Crystal, Space group, Theory, Volume [Å³/atom]
TlCs2H3F6, #12, WC, 21.3